Computed values

Crystal & Space group & Case & Functional & Remark & D(E) averaged from about 0.2 eV below to about 0.2 eV above E$_{F}$ [states/eV per atom] & Spin polarization near the Fermi level [%] & Maximum atom-resolved spin moment [μB] & Energy relative to the unstrained structure [meV atom⁻¹] & Shear component of the stress tensor [GPa] & measured \\
\hline
B2 MnPd & Pm$\bar{3}$m, no. 221 & +3.6% shear deformation between [110] and [001] & DFT (r2SCAN) & not the ground state & 0.508 & -45.83 & 4.227 & 4.856 & 2.850 & unstrained MnPd (CuAuI type, P4/mmm): ordered moment 4.4 μB (for Mn, 298 K, neutron diffraction) \\